[DFT-LDA] ZrSSe/PtSe₂ heterobilayer (ZrSSe on top, ordered S-Zr-Se from the bottom) under interlayer sliding from AbC AcB to AbC BaC stacking, stacking order: bottom → top, anions: uppercase, in-plane lattices: strained to match (remark: not checked against measurements): peak interlayer shear stress (out of AbC BaC stacking) = 409 MPa
[r2SCAN+rVV10] a bilayer of GaSe-type GaInS2 (S-In-Ga-S from the bottom) on GaSe-type GaInS2 (S-Ga-In-S from the bottom) sliding from AbbA BaaB to AbbA CbbC stacking, sites lettered from the bottom, anions in capitals (remark: not checked against measurements; the shear stress is rough): peak interlayer shear stress (out of AbbA BaaB stacking) = 311 MPa
[DFT-LDA] a bilayer of GaSe-type Ga2SSe (S-Ga-Ga-Se from the bottom) on H-MoTe2 sliding from AbA BccB to AbA CaaC stacking, sites lettered from the bottom, anions in capitals, strained to a common lattice (remark: not checked against measurements): peak interlayer shear stress (out of AbA BccB stacking) = 556 MPa
[DFT-LDA] bilayer of SnSSe (S-Sn-Se from the bottom) sliding from AbC AbC to AbC BcA stacking, bottom-up stacking notation, uppercase anions (remark: not checked against measurements): peak interlayer shear stress (out of AbC AbC stacking) = 649 MPa